{"formula": "gas-phase ligand-exchange intermediate (reactants CoCl2 + SiH2Cl2, products CoHCl + SiHCl3)", "case": "quartet, with both the old and the new bonds, off the path", "xc": "ωB97M-V//ωB97X-D3(BJ)", "remark": "not checked against measurements", "H − H(separated reactants) at 298 K [kJ mol⁻¹]": 41.6}
{"formula": "gaseous AlEtCl", "case": "name: chloro(ethyl)aluminium", "xc": "binary-encounter-Bethe (BEB) theory on G0W0 levels//ωB97X-D3(BJ)", "remark": "not checked against measurements", "50 eV total electron ionisation (EI) cross-section [Å²]": 12.8, "70 eV total electron ionisation (EI) cross-section [Å²]": 13.0, "100 eV total electron ionisation (EI) cross-section [Å²]": 12.3, "200 eV total electron ionisation (EI) cross-section [Å²]": 9.31, "500 eV total electron ionisation (EI) cross-section [Å²]": 5.26, "1000 eV total electron ionisation (EI) cross-section [Å²]": 3.14}
{"formula": "orthorhombic HfO2", "sg": "Pca21, orthorhombic", "case": "Si_Hf–Sc_Hf, charge -2, C1 symmetry, local vibrational mode: the only one, mainly a stretch of O-Si", "xc": "DFT (r2SCAN)", "remark": "its lab check passed, but had no case like this; may lie within the host's longitudinal optical band", "harmonic frequency [cm-1]": 831, "harmonic frequency with the defect's ²⁸Si replaced by ³⁰Si [cm-1]": 826, "harmonic LVM frequency with one ¹⁶O located 1.68 Å from the defect Si replaced by ¹⁸O [cm-1]": 803}
{"formula": "AuAl2", "sg": "Fm-3m", "case": "Cr migration by the vacancy mechanism, on Al's site, paired with a vacancy of Al", "xc": "RPBE on r2SCAN geometries", "remark": "the same calculation in r2SCAN missed its lab check", "activation energy of diffusion at a fixed vacancy concentration [eV]": 0.84}
{"formula": "α-cristobalite SiO2(101) surface with 4.9 single silanol groups per nm²", "case": "surface O atom (bonded to Si, and to Zn of the adsorbate; 0.4 Å below the adsorbate-free surface's top heavy atom) beside the adsorbed product of the step O-ZnCl* + Sb(SiMe3)3 → O-Zn(Sb(SiMe3)2)* + SiMe3Cl (earlier: ZnCl2 binds at O-H and loses Cl as HCl), coverage 0.61 per nm²", "xc": "r2SCAN ΔSCF on r2SCAN+rVV10 geometries", "remark": "its lab check passed, but had no case like this; the product may have lower forms; less sure, as electrons probably drifted into a level that the hole pulls down", "binding energy E_b of the oxygen 1s level with respect to the vacuum level of the surface without adsorbates (calibrated to one measured line) [eV]": 536.25, "ΔBE(O 1s) vs. the substrate peak [eV]": -1.73, "core-hole screening contribution to the O 1s BE shift relative to the substrate signal [eV]": -0.77}
{"formula": "amorphous InGaZnO_x (In/Ga/Zn molar ratio 1/4/1)", "case": "O atom (bonded to 3 Ga; 3.48 Å from the defect) at an O vacancy holding two H (charge 0; as two H on metals; the missing O was bonded to 2 Ga and 1 Zn; nearest metals Ga at 1.8 Å, Ga at 2.4 Å, Zn at 2.6 Å, Ga at 3.0 Å and Ga at 3.6 Å)", "xc": "DFT (r2SCAN)", "remark": "not checked against measurements; a learned potential made the glass; includes a lasting rearrangement of the glass; with the core hole its sign may differ", "O 1s binding energy shift without final-state effects, relative to the O average in the defect-free film [eV]": 0.10, "change in the atom's initial-state O 1s binding energy on introducing the defect [eV]": 0.34}
{"formula": "substitutional Li on the Ir site in amorphous Ir45Ta55", "case": "mean over sites", "xc": "DFT (r2SCAN)", "remark": "a learned potential made the glass", "Bader charge of Li [e]": 0.82, "volume of the Bader basin of Li [Å³]": 2.8, "local magnetic moment of Li [μ_B]": 0, "shortest interatomic distance from Li [angstrom]": 2.51}
{"formula": "amorphous InGaZnO_x (In/Ga/Zn molar ratio 1/2/1)", "case": "O atom (neighbours Ga at 1.83 Å (which has 4 O), Ga at 1.86 Å (4 O), Zn at 2.02 Å (4 O)), defect-free, quenched sample 6, 1 eV broadening, energy scale calibrated to ZnO's measured peak", "xc": "r2SCAN with a full core hole", "remark": "not checked against measurements; a learned potential made the glass", "peak absorption cross section at the oxygen K edge (1st peak out of 2) [Mb]": 1.15, "cross section at the 2nd of 2 maxima in the O K-edge NEXAFS [Mb]": 1.15}
{"formula": "H2O* → OH* + H* on Ir(111) precovered with 2.9 PF3/nm²", "case": "1.03 nm² cell", "xc": "RPBE//rev-vdW-DF2", "remark": "not checked against measurements", "reaction energy for separately adsorbed reactants and products [eV]": 0.53}
{"formula": "orthorhombic TiSi2", "sg": "Cmcm, orthorhombic", "case": "free-standing 1.78 nm thick (001) film, 10 atomic layers, 300 K, current along [100]", "xc": "RPBE on rescaled r2SCAN geometries", "remark": "not checked against measurements", "G_ball/W (ΔE_F = -0.2 eV) [G₀/nm]": 8.09, "G_ball/W (ΔE_F = -0.1 eV) [G₀/nm]": 7.32, "G_ball/W (ΔE_F = +0.1 eV) [G₀/nm]": 5.51, "G_ball/W (ΔE_F = +0.2 eV) [G₀/nm]": 6.97}
{"formula": "baddeleyite (ZrO2)", "case": "Ir_Zr defect, net spin 1 μB at charge -4 and 0 μB at charge -5", "xc": "HISS", "remark": "it has rearranged away from the named sites; one charge is never the lowest (negative U); such barriers missed their lab check, and real ones can be far lower", "electron capture barrier E_b (classical, CCD, initial charge state q = -4) [eV]": 0.00, "non-radiative electron-capture barrier by Marcus theory, starting from charge state -4 [eV]": 0.01}
{"formula": "cubic MgO", "sg": "Fm-3m, cubic", "case": "N_O–B_Mg, charge +1, spin 1/2, about Cs symmetry", "xc": "DD-PBE0 on HSE06 geometries", "remark": "this charge is never the stable one", "N↑ − N↓ summed over all B atoms [electrons]": -0.01, "N↑ − N↓ summed over all Mg atoms [electrons]": 0.04, "N↑ − N↓ summed over all N atoms [electrons]": 0.78, "N↑ − N↓ summed over all O atoms [electrons]": 0.19}
{"formula": "orthorhombic ZrSi2", "sg": "Cmcm, orthorhombic", "case": "free-standing 0.73 nm thick (001) film, 4 atomic layers, 300 K, current along [100]", "xc": "PBEsol on rescaled r2SCAN geometries", "remark": "not checked against measurements", "G_ball/W [G₀/nm]": 3.80, "ballistic conductance normalised to cross-sectional area [×10¹⁵ S/m²]": 0.405, "ballistic conductance per area normalized to the bulk value": 1.19, "σ/σ_bulk (same constant τ)": 0.879}
{"formula": "reaction Rh(C2H4)2(Cp)* → Rh(C2H4)(Cp)* + C2H4* on Rh(111) precovered with 12.7 H per nm²", "case": "1.57 nm² cell", "xc": "harmonic transition-state theory on optB88-vdW//rev-vdW-DF2", "remark": "the same calculation in rev-vdW-DF2 missed its lab check on clean surfaces' barriers; only an estimate, as no saddle converged; may be too fast, as any rise to the separated fragments isn't counted", "log10(k_f/s⁻¹) at 200 °C": 3.0, "log10(k_f/s⁻¹) at 300 °C": 5.1, "log10(k_f/s⁻¹) at 400 °C": 6.5}
{"formula": "decomposition of adsorbed N(CH3)2 to adsorbed CH3NCH2 and adsorbed H on silicon-terminated TaSi2(10-12) with 11.8 preadsorbed silicon atoms per square nanometer", "case": "1.53 nm² cell", "xc": "harmonic transition-state theory on optB88-vdW//rev-vdW-DF2", "remark": "the same calculation in rev-vdW-DF2 missed its lab check on clean surfaces' barriers", "log10(k_f/s⁻¹) at 200 °C": -0.9, "log10(k_f/s⁻¹) at 300 °C": 1.4, "log10(k_f/s⁻¹) at 400 °C": 3.1, "log10 k_b (s⁻¹ per site, unit coverages) at 300 °C": -0.6}
{"formula": "gaseous GaCl2(PH3)", "case": "name: dichloro(phosphine)gallium", "xc": "G0W0@ωB97X-D3(BJ)//ωB97X-D3(BJ)", "remark": "not checked against measurements", "vertical ionization energy from occupied level 13 (counted from the HOMO, degenerate levels as one) [eV]": 15.5, "vertical ionization energy from occupied level 14 (counted from the HOMO, degenerate levels as one) [eV]": 22.6, "vertical ionization energy from occupied level 15 (counted from the HOMO, degenerate levels as one) [eV]": 24.0, "vertical ionization energy from occupied level 16 (counted from the HOMO, degenerate levels as one) [eV]": 24.4, "vertical ionization energy from occupied level 17 (counted from the HOMO, degenerate levels as one) [eV]": 26.6, "vertical ionization energy from occupied level 18 (counted from the HOMO, degenerate levels as one) [eV]": 26.6}
{"formula": "amorphous InGaZnO_x (In/Ga/Zn molar ratio 3/2/1)", "case": "O atom (bonded to 2 In and 2 Ga at 1.93 to 2.47 Å), defect-free, quenched sample 7", "xc": "HSE06 on r2SCAN geometries", "remark": "such values missed their lab check; a learned potential made the glass", "NQCC C_Q for ¹⁷O [MHz]": -2.61}
{"formula": "rutile GeO2", "sg": "P42/mnm", "case": "Hg on Ge's site, in its lowest form at each charge", "xc": "DD-r2SCAN", "remark": "not checked against measurements", "relaxation volume ΔV_rel of the 0 charge state [Å³]": 11.0}
{"formula": "surface reaction (CH3)3CNH2* → (CH3)3CNH* + H* on the (110) face of molybdenum with 1.1 preadsorbed C6H5CH3 per nm²", "case": "1.75 nm² cell", "xc": "RPBE//rev-vdW-DF2", "remark": "the clean surface's cell may differ in width", "coverage-induced shift of the transition-state energy from its clean-surface value, both relative to the gas phase [eV]": 0.17}
{"formula": "adsorbate-free W (110) facet", "case": "surface W atom (bonded to 10 W, and to Ti of the adsorbate; level with the adsorbate-free surface's top heavy atom; one of 2 alike) beside the adsorbed product of the step TiCl3* → TiCl2* + Cl* (earlier: TiCl4 dissociates at its bond to Cl), coverage 0.88 per nm²", "xc": "r2SCAN+rVV10", "remark": "the product may have lower forms", "minimum W–W bond length [angstrom]": 2.67, "upper end of the W–W bond-length range [angstrom]": 3.20, "d(W–Ti_ads) [angstrom]": 2.63}
{"formula": "Gd-substituted wurtzite GaN (33.3% cation-site substitution)", "case": "(0001) film at +3% biaxial strain, one quasi-random Ga32Gd16N48 cell, uniform polarization reversal through the layered hexagonal structure", "xc": "DFT-PBEsol", "spontaneous polarisation along c, taken as half the switched charge [μC/cm2]": 92.5}
{"formula": "amorphous In-Ga oxide (In:Ga = 1:5)", "case": "O atom (bonded to 2 Ga at 1.82 Å), defect-free, quenched sample 4", "xc": "DFT (r2SCAN)", "remark": "such values missed their lab check; a learned potential made the glass", "NQCC C_Q for ¹⁷O [MHz]": -6.38, "electric-field-gradient (EFG) asymmetry η": 0.76}
{"formula": "Y-doped antipolar orthorhombic Pbca ZrO2 with 12.5% Y on the cation sites and 3.12% charge-compensating O vacancies on the O sites", "case": "clamped to the polar phase's (111) plane at 0% biaxial strain, in its own lowest orientation, one quasi-random Zr28Y4O62 cell", "xc": "HSE06 on r2SCAN+rVV10 geometries", "remark": "not checked against measurements; a more distorted form of the stress-free polar phase is lower", "ΔE relative to the polar Pca2_1 film [meV per formula unit]": -15.4}
{"formula": "Ru(0001), with a quarter layer of O in hcp hollows (2×2)", "case": "recoil ejection of Ru from the surface, kick along the outward normal to the Ru atom, which has 10 Ru-Ru and 1 Ru-O bonds to the surface and lies 1.14 Å below the highest atom, 1.01 nm² cell at 0 K", "xc": "r2SCAN molecular dynamics", "remark": "this method missed its lab check on differences between elements' cohesive energies; it probably has to squeeze past another atom", "minimum recoil energy for ejection [eV]": 9.21, "ratio of the recoil energy threshold to the removal energy with atoms held fixed": 1.07}
{"formula": "gaseous SiCpCl", "case": "name: chloro(cyclopentadienyl)silicon", "xc": "binary-encounter-Bethe (BEB) theory on G0W0 levels//ωB97X-D3(BJ)", "remark": "not checked against measurements", "k_iz (Maxwellian, T_e = 2 eV) [m³/s]": 7.4e-16, "k_iz (Maxwellian, T_e = 3 eV) [m³/s]": 5.3e-15, "k_iz (Maxwellian, T_e = 5 eV) [m³/s]": 3.1e-14, "k_iz (Maxwellian, T_e = 10 eV) [m³/s]": 1.5e-13}
{"formula": "orthorhombic Si2N2O", "sg": "Cmc21, orthorhombic", "case": "Mn_Si defect, charge -1, spin 2, about C1 symmetry, nucleus: Si with 1 O at 1.64 Å and 3 N at 1.68 to 1.74 Å, 3.0 Å from the atom with the most spin", "xc": "hybrid DFT (HSE06)", "remark": "the isotropic part lacks core polarization", "eigenvalue of A(²⁹Si) closest to zero [MHz]": -3.06, "²⁹Si hyperfine parameter A_2 (principal values ordered by magnitude) [MHz]": -3.31, "largest-magnitude principal component of A(²⁹Si) [MHz]": -4.99}
{"formula": "*Ti(CH3)Cl3 + *AlH2 → *Ti(CH3)Cl2 + *AlH2Cl on Al-terminated Al3Ti(110)", "xc": "r2SCAN+rVV10//rev-vdW-DF2", "remark": "this method puts whole depositions too far uphill; may include the slab's own magnetism", "reaction energy for separately adsorbed reactants and products [eV]": -0.07}
{"formula": "aqueous cleavage of the Sn-O bond of Sn(OH)3-OZn(OH)(H2O)2 (a cluster model of an oxide of In, Ga, Zn or Sn, such as IGZO or ITO) by HF with H3O⁺", "case": "3 further explicit waters, etchant at 1 mol/L, its parts already together, a path on which the metal first binds the new group", "xc": "r2SCAN-D4/SMD//B3LYP-D4", "remark": "this method missed its lab check; includes the metal's uptake of water; the metal may hold too few waters; forms with a further bridge, which can be much lower, were left out", "ΔG(separated reactants → product complex) at 25 °C [kJ mol⁻¹]": -173.8}
{"formula": "Si52N56H16 model of Si-rich a-SiN:H with 13% hydrogen content", "case": "one Ar atom", "xc": "rev-vdW-DF2 on r2SCAN+rVV10 geometries", "remark": "not checked against measurements; the glass is a bond-switching model", "E(host + gas) − E(host) − E(free gas) at the most stable site (median of 5 cells) [eV]": 0.04}
{"formula": "gaseous Ni(CO)3", "case": "name: tricarbonylnickel", "xc": "binary-encounter-Bethe (BEB) theory on Hartree-Fock orbitals with an ωB97M-V threshold", "remark": "not checked against measurements; its ionization threshold is unsure", "k_iz (Maxwellian, T_e = 2 eV) [m³/s]": 1.9e-16, "k_iz (Maxwellian, T_e = 3 eV) [m³/s]": 1.3e-15, "k_iz (Maxwellian, T_e = 5 eV) [m³/s]": 8.9e-15}
{"formula": "amorphous In-Ga oxide (In:Ga = 2:1)", "case": "O atom (bonded to 3 In and 1 Ga; 3.82 Å from the defect) at an O vacancy holding two H (charge +2; as one H on metal and a hydroxyl; the missing O was bonded to 1 In and 2 Ga; nearest metals Ga at 2.0 Å, Ga at 2.1 Å, In at 2.4 Å, In at 3.0 Å and Ga at 3.7 Å)", "xc": "DFT (r2SCAN)", "remark": "not checked against measurements; a learned potential made the glass; without the cell's charged background, about 0.2 eV higher per unit of positive charge; with the core hole its sign may differ", "O 1s binding energy shift without final-state effects, relative to the O average in the defect-free film [eV]": 0.26, "change in the atom's initial-state O 1s binding energy on introducing the defect [eV]": -0.05}
{"formula": "Rh interstitial in a-Zn2SiO4", "case": "mean over cells' lowest sites", "xc": "r2SCAN+rVV10 on r2SCAN geometries", "remark": "not checked against measurements; a learned potential made the glass", "(+3/+1) level relative to the valence band maximum [eV]": 1.08, "(+1/0) level relative to the valence band maximum [eV]": 2.29, "(0/-1) level relative to the valence band maximum [eV]": 2.41}